Computed values

We ran r²SCAN on MnP-type NiSi with Al substituted on Si sites at the (101) twin boundary (replacing Si at the most open boundary site, coverage of one solute atom per 1.01 nm²) (remark: not checked against measurements) and found that its solute segregation energy, referenced to a substitutional site in bulk NiSi (negative values favour segregation) is -0.14 eV.